## BiNbO4 in Pbcn, orthorhombic
r2SCAN results
ΔEf: -2.3 eV/atom

## Rh4As4Se3S in R3, rhombohedral
PBEsol results
volume: 17 Å³/atom